Computed values

At the DD-r²SCANH level, substitutional gold on the indium site (site 1 of 2) in monoclinic indium orthovanadate (space group C2/m, monoclinic) (substituted fraction x = 1/4) shows a calculated widest gap near the Fermi level of 3.382 eV, a calculated gap between filled and empty levels of 3.382 eV, a net spin moment of the cell of 2 μB and a largest spin moment on one atom of 1.038 μB.